Relaxed structures from a DFT study of Be on Si's site at the Si core of the basal 30° Shockley partial in SiC (P63mc)

They can include metastable forms and reference structures, such as a clean host or a free molecule. Learned potentials proposed many of the starting structures, and made any amorphous part.

The defect in the dipole's cell (BeC448Si447), relaxed in r2SCAN:
896
Lattice="19.1785 -20.1684 -0.681 18.2296 20.1684 0.7312 0 0 12.3107" pbc="T T T"
C 20.729 -0.305 0.028
Si 11.871 0.265 0.05
Si 17.154 0.312 0.041
C 15.4 -0.329 0.093
C 17.268 -17.957 0.182
Si 20.834 -17.332 0.189
C 20.886 -15.442 0.244
Si 19.112 -4.724 0.236
C 19.062 -2.83 0.167
C 24.455 -2.786 0.203
Si 15.497 -2.218 0.199
Si 20.834 -2.19 0.153
Si 26.227 -2.112 0.237
C 15.552 -15.434 0.277
Si 19.114 -14.808 0.254
C 19.141 -12.913 0.287
C 24.502 -12.928 0.313
Si 15.586 -12.286 0.321
Si 20.926 -12.288 0.289
C 15.593 -10.403 0.324
C 20.933 -10.398 0.303
Si 17.37 -9.77 0.302
Si 22.715 -9.761 0.325
C 17.363 -7.878 0.287
C 22.708 -7.861 0.322
Si 15.584 -7.259 0.3
Si 20.921 -7.239 0.289
C 15.565 -5.375 0.275
C 20.902 -5.351 0.25
Si 13.785 -4.755 0.314
Si 24.479 -4.682 0.29
C 13.745 -2.862 0.279
Si 10.252 -2.318 0.338
C 13.806 -12.904 0.36
C 10.257 -10.392 0.426
C 26.288 -10.405 0.385
Si 12.036 -9.774 0.375
C 12.034 -7.893 0.357
Si 10.254 -7.285 0.417
Si 26.284 -7.214 0.395
C 10.25 -5.413 0.422
C 26.282 -5.305 0.365
Si 28.071 -9.771 0.451
C 28.067 -7.858 0.476
Si 8.48 -4.784 0.495
Si 29.888 -4.703 0.537
C 8.487 -2.906 0.535
C 31.669 -5.348 0.59
C 29.927 -2.796 0.589
Si 4.998 -2.222 0.648
Si 8.667 0.247 0.591
C 3.218 -2.844 0.661
Si 31.741 -2.195 0.675
C 5.072 -0.327 0.746
C 31.847 -0.296 0.814
Si 3.323 0.312 0.772
Si 35.417 0.321 0.826
Si 30.119 0.373 0.864
C 3.424 2.202 0.869
Si 7.051 2.787 0.936
Si 33.741 2.848 0.949
C 8.848 2.114 0.989
C 30.207 2.248 1.006
C 7.09 4.684 0.995
Si 5.304 5.338 0.962
Si 7.112 7.859 1.04
Si 28.482 2.938 1.138
Si 10.7 5.295 1.123
Si 32.019 5.378 1.061
C 10.691 7.21 1.124
C 28.478 4.796 1.16
Si 26.698 5.415 1.246
C 26.709 7.294 1.234
Si 12.474 7.851 1.206
Si 28.484 7.904 1.172
C 12.465 9.753 1.215
Si 24.926 10.399 1.228
C 24.929 12.281 1.223
Si 12.471 12.921 1.244
C 24.991 2.289 1.31
C 12.499 4.683 1.26
C 23.175 4.765 1.327
Si 16.08 5.349 1.331
Si 21.405 5.376 1.348
C 16.053 7.246 1.285
C 21.382 7.27 1.312
Si 17.829 7.876 1.306
Si 23.153 7.896 1.287
C 17.818 9.766 1.293
C 23.149 9.778 1.266
Si 14.249 10.389 1.261
Si 19.597 10.4 1.293
C 14.252 12.292 1.279
C 19.603 12.294 1.298
Si 17.827 12.915 1.306
Si 23.158 12.909 1.269
C 17.851 14.806 1.335
C 23.174 14.792 1.299
Si 16.079 15.437 1.332
Si 21.409 15.431 1.334
Be 25.064 0.452 1.42
C 14.343 2.19 1.428
C 19.709 2.217 1.438
Si 12.527 2.785 1.357
Si 17.924 2.836 1.435
Si 23.245 2.864 1.378
C 17.867 4.727 1.363
C 16.128 17.334 1.391
Si 17.92 17.963 1.41
Si 19.822 0.319 1.55
C 17.997 19.859 1.488
C 18.067 -0.32 1.584
C 23.398 -0.279 1.558
Si 14.457 0.298 1.606
C 19.929 -17.959 1.713
Si 18.166 -17.327 1.73
C 16.399 -2.845 1.737
C 21.75 -2.817 1.708
Si 18.159 -2.207 1.694
Si 23.529 -2.124 1.705
C 12.666 -0.352 1.698
C 18.214 -15.439 1.786
Si 16.447 -14.803 1.816
Si 21.793 -14.815 1.793
C 16.471 -12.912 1.85
C 21.819 -12.916 1.826
Si 18.253 -12.288 1.831
Si 23.607 -12.294 1.85
C 18.261 -10.401 1.839
Si 20.04 -9.766 1.839
C 14.695 -7.881 1.848
C 20.032 -7.871 1.828
Si 18.251 -7.25 1.819
C 18.229 -5.363 1.785
C 23.587 -5.334 1.826
Si 16.446 -4.737 1.796
Si 21.79 -4.706 1.783
C 27.193 -2.738 1.843
Si 12.832 -2.234 1.81
Si 12.922 -12.276 1.909
C 12.927 -10.399 1.904
C 23.61 -10.397 1.87
Si 14.703 -9.77 1.866
Si 25.394 -9.761 1.915
C 25.389 -7.851 1.923
Si 12.915 -7.265 1.884
Si 23.599 -7.227 1.865
C 12.896 -5.379 1.869
Si 11.116 -4.758 1.944
Si 27.182 -4.664 1.913
Si 9.364 -9.774 1.974
C 9.363 -7.898 1.962
Si 7.589 -7.276 2.022
Si 28.964 -7.228 2.032
C 7.598 -5.4 2.045
C 28.972 -5.32 2.047
C 11.069 -2.832 1.952
Si 5.838 -4.75 2.104
Si 7.666 -2.259 2.116
Si 29.007 -2.172 2.118
Si 32.577 -4.723 2.151
C 5.876 -2.856 2.161
C 32.623 -2.823 2.212
Si 2.346 -2.209 2.211
C 7.826 -0.367 2.195
Si 34.425 -2.202 2.254
C 2.416 -0.314 2.288
C 29.14 -0.263 2.339
C 34.505 -0.305 2.349
Si 0.664 0.319 2.308
Si 6.025 0.287 2.275
Si 32.748 0.333 2.376
C 6.125 2.174 2.442
Si 4.344 2.82 2.426
C 32.84 2.22 2.481
C 4.394 4.712 2.484
Si 9.783 2.726 2.62
Si 31.094 2.869 2.551
C 9.792 4.645 2.626
C 31.123 4.751 2.604
Si 8.002 5.308 2.558
C 8.008 7.22 2.584
Si 27.525 0.524 2.685
C 27.585 2.335 2.69
Si 29.364 5.411 2.686
C 29.374 7.288 2.698
Si 9.794 7.848 2.653
C 9.788 9.753 2.679
Si 11.57 10.39 2.745
Si 25.799 2.907 2.806
C 25.825 4.793 2.809
Si 13.398 5.328 2.801
Si 24.049 5.398 2.848
C 13.376 7.23 2.761
C 24.043 7.285 2.825
Si 15.156 7.865 2.812
Si 20.493 7.886 2.848
Si 25.815 7.903 2.779
C 15.144 9.76 2.806
C 20.485 9.773 2.831
C 25.816 9.778 2.759
Si 16.926 10.394 2.829
Si 22.262 10.403 2.81
C 11.569 12.3 2.769
C 16.93 12.292 2.84
C 22.267 12.292 2.811
Si 15.151 12.915 2.827
Si 20.495 12.915 2.838
C 11.609 2.135 2.899
C 22.359 2.235 2.939
C 15.193 4.713 2.871
C 20.527 4.739 2.899
Si 18.748 5.36 2.895
C 18.721 7.257 2.853
C 15.175 14.809 2.856
C 20.515 14.802 2.867
Si 18.748 15.436 2.883
C 18.792 17.33 2.939
Si 22.481 0.332 3.036
C 17.041 2.206 2.983
Si 15.244 2.823 2.955
Si 20.586 2.846 2.96
C 15.409 -0.334 3.138
C 20.712 -0.307 3.109
Si 17.158 0.31 3.097
C 19.057 -2.832 3.246
Si 20.827 -2.192 3.219
C 26.09 -0.311 3.18
C 17.266 -17.956 3.257
Si 20.836 -17.333 3.264
C 20.887 -15.442 3.321
Si 19.114 -14.808 3.331
C 15.566 -5.375 3.349
C 20.9 -5.353 3.327
Si 19.11 -4.725 3.313
C 13.746 -2.866 3.335
C 24.452 -2.794 3.284
Si 15.497 -2.221 3.263
Si 26.239 -2.148 3.338
Si 11.796 0.254 3.298
C 15.551 -15.433 3.352
C 13.806 -12.903 3.436
C 19.141 -12.913 3.365
C 24.5 -12.925 3.391
Si 15.585 -12.286 3.396
Si 20.926 -12.289 3.367
C 15.593 -10.403 3.398
C 20.933 -10.398 3.38
Si 17.371 -9.77 3.379
Si 22.715 -9.762 3.402
C 12.034 -7.892 3.434
C 17.364 -7.878 3.363
C 22.707 -7.863 3.399
Si 15.585 -7.259 3.377
Si 20.921 -7.241 3.365
C 26.281 -5.308 3.446
Si 13.786 -4.757 3.386
Si 24.476 -4.688 3.365
C 10.257 -10.39 3.503
C 26.288 -10.406 3.463
Si 12.037 -9.774 3.45
Si 28.071 -9.771 3.528
Si 10.254 -7.286 3.486
Si 26.284 -7.215 3.473
C 10.249 -5.416 3.493
C 28.068 -7.858 3.553
Si 8.477 -4.79 3.584
Si 29.885 -4.698 3.616
C 8.475 -2.917 3.646
Si 10.231 -2.316 3.599
C 31.666 -5.346 3.667
C 3.219 -2.844 3.733
C 29.917 -2.786 3.67
Si 4.999 -2.221 3.717
Si 31.732 -2.19 3.754
C 5.081 -0.327 3.789
Si 3.328 0.312 3.829
Si 8.595 0.262 3.841
C 31.818 -0.29 3.892
Si 35.415 0.323 3.9
C 3.426 2.202 3.943
Si 30.068 0.372 3.97
Si 7.037 2.802 4.021
Si 33.738 2.849 4.024
Si 5.3 5.343 4.04
C 8.813 2.138 4.085
C 30.189 2.249 4.087
C 7.082 4.694 4.074
Si 32.018 5.378 4.137
Si 7.112 7.859 4.118
C 10.22 -0.506 4.161
Si 28.458 2.933 4.224
C 28.477 4.799 4.236
Si 10.702 5.295 4.197
C 10.691 7.21 4.2
Si 28.484 7.906 4.248
C 12.505 4.688 4.332
Si 26.7 5.417 4.32
C 26.709 7.297 4.313
Si 12.474 7.851 4.284
C 12.465 9.752 4.293
C 23.149 9.778 4.344
Si 14.248 10.389 4.338
Si 24.926 10.401 4.305
C 24.929 12.283 4.299
Si 12.47 12.923 4.322
Si 23.158 12.909 4.345
C 24.987 2.256 4.402
Si 12.541 2.795 4.429
C 17.866 4.726 4.442
C 23.18 4.756 4.407
Si 16.079 5.347 4.409
Si 21.404 5.373 4.424
C 16.053 7.245 4.363
C 21.384 7.267 4.39
Si 17.829 7.876 4.384
Si 23.153 7.898 4.364
C 17.818 9.766 4.37
Si 19.596 10.399 4.371
C 14.251 12.293 4.356
C 19.602 12.294 4.377
Si 17.827 12.915 4.384
C 17.85 14.806 4.413
C 23.174 14.793 4.372
Si 16.079 15.438 4.409
Si 21.41 15.432 4.409
Si 25.079 0.362 4.542
C 14.36 2.191 4.5
C 19.707 2.217 4.517
Si 17.921 2.834 4.513
Si 23.216 2.863 4.454
C 16.127 17.335 4.466
Si 17.919 17.964 4.486
C 23.349 -0.294 4.62
Si 19.808 0.32 4.624
C 17.995 19.859 4.564
C 18.048 -0.319 4.666
Si 14.543 0.297 4.668
C 19.931 -17.96 4.789
Si 18.167 -17.329 4.805
C 16.388 -2.842 4.816
C 21.735 -2.822 4.783
Si 18.15 -2.207 4.77
Si 23.505 -2.176 4.776
C 12.851 -0.366 4.755
C 18.215 -15.439 4.863
Si 16.447 -14.803 4.893
Si 21.789 -14.811 4.871
C 16.47 -12.911 4.927
C 21.817 -12.914 4.904
Si 18.252 -12.288 4.909
Si 23.606 -12.294 4.928
C 18.26 -10.401 4.917
C 23.61 -10.398 4.948
Si 14.708 -9.775 4.943
Si 20.04 -9.766 4.917
C 14.707 -7.893 4.926
C 20.031 -7.871 4.906
Si 18.249 -7.25 4.897
Si 23.598 -7.231 4.942
C 12.93 -5.418 4.946
C 18.225 -5.363 4.863
C 23.583 -5.338 4.903
Si 16.44 -4.736 4.874
Si 21.785 -4.715 4.859
C 27.198 -2.761 4.933
Si 12.878 -2.261 4.884
Si 12.923 -12.273 4.986
C 12.929 -10.396 4.982
Si 25.394 -9.762 4.993
C 9.366 -7.891 5.04
C 25.388 -7.852 5.002
Si 12.932 -7.285 4.961
Si 11.156 -4.837 5.019
Si 27.186 -4.673 4.998
C 11.17 -3.008 5.021
Si 9.365 -9.77 5.052
Si 7.588 -7.277 5.101
Si 28.966 -7.23 5.109
C 7.59 -5.405 5.125
C 28.975 -5.325 5.125
Si 5.829 -4.756 5.182
Si 32.579 -4.723 5.227
C 5.843 -2.869 5.241
Si 7.603 -2.251 5.198
Si 29.008 -2.159 5.215
C 32.627 -2.824 5.284
Si 2.353 -2.209 5.288
Si 34.426 -2.202 5.328
C 7.615 -0.358 5.295
C 2.434 -0.313 5.364
C 34.51 -0.305 5.419
Si 0.672 0.318 5.383
Si 5.929 0.303 5.366
Si 32.755 0.334 5.445
C 29.142 -0.261 5.481
C 6.1 2.188 5.523
Si 4.333 2.831 5.506
C 32.84 2.222 5.554
Si 31.091 2.869 5.624
C 4.388 4.72 5.563
Si 8.004 5.309 5.635
Si 9.802 2.739 5.688
C 9.798 4.652 5.702
C 31.123 4.753 5.68
C 8.009 7.22 5.662
Si 9.794 7.847 5.73
C 27.582 2.369 5.773
Si 29.368 5.421 5.757
C 13.375 7.228 5.84
C 29.376 7.295 5.773
C 9.788 9.753 5.757
C 25.816 9.781 5.836
Si 11.57 10.39 5.822
C 11.57 12.298 5.847
C 10.246 -0.515 5.901
Si 25.823 2.928 5.903
C 25.819 4.798 5.882
Si 13.396 5.324 5.883
Si 24.047 5.401 5.927
C 18.722 7.256 5.93
C 24.042 7.286 5.902
Si 15.155 7.864 5.89
Si 20.495 7.885 5.926
Si 25.816 7.906 5.856
C 15.143 9.759 5.884
C 20.486 9.772 5.908
Si 16.925 10.394 5.906
Si 22.262 10.404 5.888
C 16.93 12.292 5.918
C 22.268 12.293 5.888
Si 15.152 12.915 5.905
Si 20.495 12.916 5.915
C 15.175 14.809 5.933
C 20.517 14.804 5.945
C 11.64 2.154 5.958
C 22.36 2.23 6.023
Si 15.24 2.822 6.036
Si 20.58 2.846 6.04
C 15.191 4.713 5.952
C 20.529 4.737 5.978
Si 18.748 5.36 5.972
Si 18.749 15.436 5.96
C 18.795 17.332 6.015
C 25.934 -0.289 6.103
Si 22.455 0.334 6.137
Si 27.568 0.549 6.132
C 17.039 2.206 6.066
C 15.401 -0.33 6.25
C 20.708 -0.312 6.186
Si 11.872 0.265 6.205
Si 17.154 0.311 6.196
C 17.266 -17.957 6.333
Si 20.834 -17.332 6.344
C 19.055 -2.834 6.323
Si 20.821 -2.199 6.3
C 15.551 -15.434 6.429
C 20.886 -15.442 6.399
Si 19.113 -14.808 6.408
C 19.14 -12.913 6.442
Si 20.926 -12.289 6.445
C 17.364 -7.878 6.442
Si 20.92 -7.243 6.444
C 15.565 -5.375 6.43
C 20.898 -5.354 6.406
Si 19.108 -4.727 6.391
Si 24.471 -4.7 6.444
C 13.746 -2.862 6.434
C 24.43 -2.805 6.359
Si 15.497 -2.218 6.354
Si 26.203 -2.144 6.378
C 13.805 -12.902 6.514
C 24.502 -12.928 6.468
Si 15.585 -12.286 6.475
C 15.593 -10.403 6.479
C 20.932 -10.398 6.459
C 26.288 -10.406 6.541
Si 12.037 -9.773 6.53
Si 17.371 -9.77 6.457
Si 22.714 -9.763 6.481
C 12.034 -7.892 6.512
C 22.707 -7.863 6.478
Si 15.585 -7.259 6.456
C 26.279 -5.31 6.526
Si 13.785 -4.755 6.469
Si 10.252 -2.318 6.493
C 10.258 -10.391 6.581
Si 28.071 -9.771 6.606
C 28.067 -7.858 6.631
Si 10.254 -7.285 6.573
Si 26.283 -7.218 6.553
C 10.25 -5.413 6.577
C 31.672 -5.35 6.745
Si 8.48 -4.784 6.651
Si 29.893 -4.703 6.692
C 8.487 -2.906 6.69
C 29.937 -2.801 6.745
Si 8.668 0.248 6.747
C 3.218 -2.844 6.816
Si 4.997 -2.221 6.803
Si 31.749 -2.193 6.83
C 5.071 -0.327 6.901
Si 3.323 0.312 6.927
C 31.873 -0.296 6.968
Si 30.138 0.348 7.033
Si 35.416 0.322 6.975
C 3.423 2.202 7.024
C 8.848 2.114 7.144
Si 7.051 2.787 7.092
Si 33.739 2.848 7.099
Si 5.304 5.338 7.117
C 30.2 2.245 7.162
C 7.09 4.684 7.15
Si 32.018 5.379 7.214
Si 7.112 7.859 7.196
Si 28.477 2.974 7.287
C 28.489 4.827 7.313
Si 10.7 5.295 7.278
C 10.691 7.21 7.279
Si 28.486 7.906 7.325
C 12.499 4.683 7.416
Si 26.706 5.422 7.397
C 16.054 7.246 7.44
C 26.708 7.299 7.388
Si 12.474 7.851 7.362
Si 23.154 7.897 7.443
C 12.465 9.752 7.37
C 17.818 9.766 7.448
C 23.15 9.778 7.422
Si 14.249 10.389 7.416
Si 19.597 10.399 7.448
Si 24.926 10.401 7.383
C 14.253 12.291 7.434
C 24.929 12.282 7.378
Si 12.472 12.921 7.4
Si 23.158 12.909 7.424
C 25 2.254 7.485
Si 12.527 2.785 7.512
Si 23.222 2.865 7.541
C 17.868 4.726 7.519
C 23.183 4.754 7.485
Si 16.08 5.349 7.487
Si 21.404 5.372 7.504
C 21.385 7.266 7.468
Si 17.829 7.875 7.462
C 19.603 12.294 7.454
Si 17.827 12.915 7.461
C 17.851 14.806 7.489
C 23.173 14.793 7.454
Si 16.079 15.438 7.486
Si 21.409 15.431 7.489
C 16.127 17.335 7.542
Si 25.07 0.355 7.635
C 14.343 2.189 7.583
C 19.71 2.216 7.597
Si 17.922 2.836 7.591
Si 17.919 17.964 7.563
C 17.996 19.859 7.638
C 18.067 -0.321 7.744
C 23.346 -0.298 7.714
Si 19.817 0.321 7.71
Si 14.458 0.298 7.762
C 19.928 -17.96 7.867
Si 18.165 -17.328 7.883
C 18.213 -15.44 7.941
Si 21.792 -14.815 7.948
C 18.228 -5.364 7.942
Si 21.783 -4.717 7.939
C 16.398 -2.845 7.893
C 21.733 -2.823 7.864
Si 18.157 -2.209 7.851
Si 23.503 -2.183 7.863
C 12.666 -0.352 7.853
Si 16.446 -14.804 7.97
C 16.47 -12.913 8.005
C 21.818 -12.917 7.981
Si 18.252 -12.288 7.986
Si 23.607 -12.294 8.005
C 18.26 -10.401 7.995
C 23.61 -10.398 8.026
Si 14.704 -9.769 8.021
Si 20.04 -9.766 7.995
C 14.696 -7.88 8.003
C 20.032 -7.871 7.984
Si 12.915 -7.265 8.039
Si 18.25 -7.25 7.975
Si 23.598 -7.231 8.022
C 12.896 -5.379 8.024
C 23.583 -5.337 7.985
Si 16.445 -4.738 7.952
C 27.207 -2.723 7.99
Si 12.832 -2.234 7.966
Si 12.924 -12.272 8.065
C 12.928 -10.397 8.06
Si 9.364 -9.774 8.13
Si 25.394 -9.763 8.071
C 9.363 -7.899 8.117
C 25.388 -7.852 8.08
Si 11.116 -4.758 8.1
Si 27.188 -4.659 8.068
C 11.069 -2.832 8.107
Si 7.59 -7.276 8.177
Si 28.965 -7.228 8.187
C 7.598 -5.4 8.2
C 28.976 -5.321 8.202
Si 5.838 -4.75 8.259
Si 32.581 -4.725 8.306
C 5.875 -2.856 8.316
Si 7.666 -2.259 8.272
Si 29.048 -2.167 8.285
C 32.632 -2.825 8.367
Si 2.346 -2.209 8.366
Si 34.431 -2.202 8.409
C 7.826 -0.367 8.35
C 2.415 -0.313 8.443
Si 6.025 0.287 8.43
C 34.522 -0.306 8.503
Si 0.663 0.319 8.462
Si 32.771 0.331 8.529
Si 27.638 0.551 8.509
C 29.281 -0.294 8.578
C 6.124 2.174 8.598
C 32.848 2.22 8.633
Si 4.343 2.82 8.581
C 4.394 4.712 8.64
Si 31.1 2.869 8.698
Si 8.002 5.308 8.714
C 8.008 7.22 8.74
Si 9.783 2.726 8.776
C 9.792 4.644 8.781
C 31.126 4.753 8.758
Si 29.371 5.423 8.841
Si 9.794 7.847 8.808
C 9.788 9.753 8.835
C 27.625 2.374 8.857
C 13.376 7.23 8.916
C 29.377 7.297 8.856
Si 25.817 7.905 8.933
C 25.816 9.779 8.914
Si 11.57 10.39 8.9
C 11.57 12.299 8.924
Si 25.849 2.923 8.991
C 15.193 4.713 9.026
C 25.83 4.794 8.956
Si 13.398 5.328 8.957
Si 24.053 5.398 9.007
C 18.722 7.256 9.008
C 24.044 7.284 8.979
Si 15.156 7.865 8.967
Si 20.495 7.884 9.005
C 15.144 9.759 8.961
C 20.486 9.772 8.986
Si 16.926 10.394 8.984
Si 22.262 10.403 8.966
C 16.931 12.292 8.995
C 22.267 12.292 8.966
Si 15.153 12.914 8.982
Si 20.495 12.915 8.993
C 15.177 14.808 9.011
C 20.515 14.803 9.022
Si 18.748 15.436 9.038
C 11.609 2.135 9.054
C 17.041 2.206 9.139
C 22.363 2.23 9.103
Si 15.243 2.823 9.111
Si 20.581 2.846 9.122
C 20.53 4.737 9.056
Si 18.748 5.36 9.051
C 18.791 17.331 9.093
C 26.068 -0.239 9.195
Si 22.466 0.337 9.24
C 15.409 -0.334 9.294
C 20.716 -0.31 9.273
Si 17.158 0.311 9.256
C 17.268 -17.957 9.413
Si 20.835 -17.333 9.42
C 19.057 -2.832 9.404
C 24.454 -2.787 9.433
Si 15.497 -2.221 9.42
Si 20.825 -2.197 9.386
C 15.552 -15.434 9.509
C 20.887 -15.443 9.477
Si 19.113 -14.808 9.486
C 19.141 -12.914 9.52
C 24.5 -12.925 9.546
Si 20.926 -12.289 9.522
C 20.932 -10.398 9.536
Si 17.371 -9.77 9.534
C 17.364 -7.878 9.519
Si 15.585 -7.259 9.533
Si 20.92 -7.242 9.523
C 15.566 -5.375 9.505
C 20.899 -5.352 9.486
Si 13.786 -4.757 9.542
Si 19.109 -4.726 9.471
Si 24.48 -4.689 9.521
C 13.746 -2.866 9.491
Si 26.238 -2.121 9.459
Si 11.796 0.254 9.453
C 13.806 -12.902 9.592
Si 15.586 -12.286 9.552
C 15.593 -10.403 9.554
C 26.288 -10.406 9.619
Si 12.037 -9.773 9.606
Si 22.715 -9.763 9.559
C 12.034 -7.892 9.589
C 22.707 -7.862 9.557
Si 10.254 -7.286 9.641
Si 26.285 -7.214 9.628
C 10.249 -5.416 9.648
C 26.283 -5.303 9.598
C 10.258 -10.39 9.66
Si 28.071 -9.771 9.683
C 28.068 -7.858 9.708
Si 8.477 -4.79 9.74
C 31.673 -5.352 9.823
Si 29.894 -4.709 9.772
C 8.475 -2.917 9.801
C 29.94 -2.81 9.829
Si 10.231 -2.316 9.754
C 3.218 -2.843 9.888
Si 4.999 -2.221 9.872
Si 31.752 -2.193 9.912
C 5.08 -0.327 9.944
Si 3.327 0.312 9.985
Si 8.595 0.262 9.996
C 31.879 -0.296 10.06
Si 35.42 0.321 10.059
Si 30.146 0.359 10.099
C 3.426 2.201 10.099
C 8.812 2.138 10.241
C 30.219 2.244 10.243
Si 7.037 2.802 10.177
Si 33.742 2.848 10.179
C 7.082 4.694 10.229
Si 5.3 5.342 10.196
C 10.22 -0.507 10.316
Si 32.019 5.379 10.292
Si 7.112 7.859 10.273
Si 28.497 2.946 10.361
C 28.489 4.807 10.396
Si 10.702 5.295 10.352
C 10.691 7.21 10.356
Si 12.474 7.851 10.439
Si 28.486 7.907 10.405
C 12.465 9.752 10.448
C 12.504 4.688 10.487
Si 26.709 5.42 10.476
C 16.053 7.245 10.518
C 21.385 7.267 10.546
C 26.711 7.298 10.464
Si 17.829 7.875 10.54
Si 23.155 7.897 10.52
C 17.818 9.766 10.526
C 23.15 9.778 10.499
Si 14.249 10.388 10.494
Si 19.597 10.399 10.526
Si 24.926 10.4 10.461
C 14.253 12.29 10.512
C 19.603 12.294 10.531
C 24.929 12.282 10.455
Si 12.473 12.92 10.477
Si 17.827 12.915 10.539
Si 23.158 12.909 10.5
C 23.174 14.793 10.527
C 25.008 2.271 10.559
Si 12.54 2.795 10.584
Si 23.225 2.865 10.623
C 17.866 4.725 10.597
C 23.185 4.756 10.562
Si 16.079 5.347 10.565
Si 21.406 5.373 10.583
C 17.851 14.806 10.568
Si 16.08 15.437 10.565
Si 21.409 15.432 10.564
C 16.129 17.334 10.623
Si 17.92 17.963 10.643
Si 25.136 0.39 10.727
C 14.36 2.191 10.655
C 19.708 2.216 10.674
Si 17.921 2.834 10.67
C 17.999 19.859 10.722
C 18.051 -0.318 10.823
C 23.4 -0.288 10.791
Si 14.542 0.297 10.824
Si 19.814 0.321 10.794
C 19.932 -17.961 10.946
C 21.747 -2.816 10.94
Si 18.152 -2.206 10.93
Si 23.523 -2.171 10.944
C 12.85 -0.366 10.91
Si 18.167 -17.329 10.962
C 18.215 -15.44 11.019
Si 16.447 -14.804 11.049
Si 21.789 -14.811 11.027
C 18.226 -5.362 11.02
Si 16.441 -4.735 11.031
Si 21.789 -4.711 11.017
C 16.389 -2.841 10.972
Si 12.877 -2.261 11.039
C 16.47 -12.912 11.083
C 21.817 -12.914 11.059
Si 12.923 -12.274 11.143
Si 18.252 -12.288 11.064
Si 23.606 -12.294 11.084
C 12.928 -10.398 11.138
C 18.26 -10.401 11.072
C 23.61 -10.397 11.104
Si 14.708 -9.776 11.099
Si 20.04 -9.766 11.073
Si 25.394 -9.761 11.148
C 14.707 -7.893 11.081
C 20.031 -7.871 11.062
Si 12.932 -7.285 11.117
Si 18.248 -7.25 11.053
Si 23.6 -7.226 11.099
C 12.93 -5.418 11.102
C 23.588 -5.331 11.06
Si 27.186 -4.662 11.145
C 27.201 -2.736 11.072
Si 9.365 -9.77 11.208
C 9.366 -7.89 11.196
C 25.389 -7.85 11.156
Si 11.156 -4.837 11.174
C 11.17 -3.008 11.177
Si 7.588 -7.277 11.256
Si 28.965 -7.23 11.265
C 7.59 -5.405 11.28
C 28.974 -5.324 11.28
Si 5.829 -4.756 11.337
Si 29.022 -2.175 11.349
Si 32.581 -4.726 11.384
C 5.843 -2.869 11.396
C 32.631 -2.827 11.447
Si 7.603 -2.251 11.353
Si 2.353 -2.209 11.444
C 7.614 -0.358 11.45
Si 34.43 -2.203 11.489
C 2.435 -0.313 11.52
Si 0.673 0.317 11.541
Si 5.928 0.303 11.521
C 29.192 -0.27 11.589
C 34.521 -0.307 11.586
Si 32.772 0.332 11.608
C 6.1 2.188 11.678
C 32.85 2.22 11.715
Si 4.333 2.831 11.661
C 4.387 4.72 11.718
Si 9.802 2.739 11.843
Si 31.106 2.872 11.777
C 31.127 4.753 11.838
Si 8.004 5.309 11.791
C 8.009 7.22 11.818
Si 27.605 0.535 11.897
C 27.605 2.34 11.917
C 9.798 4.652 11.858
Si 29.369 5.416 11.918
C 29.376 7.291 11.935
Si 9.794 7.847 11.886
C 9.788 9.753 11.912
C 25.832 4.8 12.029
Si 13.396 5.324 12.038
C 13.375 7.228 11.995
Si 15.155 7.864 12.045
Si 25.818 7.904 12.011
C 15.144 9.759 12.039
C 25.817 9.78 11.992
Si 11.57 10.39 11.977
Si 22.262 10.403 12.043
C 11.57 12.299 12.002
C 22.268 12.293 12.043
C 10.245 -0.515 12.056
C 11.639 2.154 12.114
Si 25.814 2.924 12.094
C 15.191 4.713 12.107
C 20.529 4.737 12.132
Si 18.749 5.36 12.127
Si 24.052 5.399 12.087
C 18.722 7.256 12.085
C 24.045 7.286 12.057
Si 20.494 7.886 12.082
C 20.486 9.773 12.063
Si 16.926 10.393 12.062
C 16.931 12.291 12.073
Si 15.152 12.914 12.06
Si 20.496 12.916 12.071
C 15.177 14.807 12.089
C 20.517 14.803 12.1
Si 18.749 15.436 12.116
C 17.038 2.207 12.221
C 22.364 2.231 12.176
Si 15.24 2.822 12.191
Si 20.589 2.844 12.197
C 18.795 17.332 12.172
C 26.081 -0.255 12.29
Si 22.506 0.332 12.34
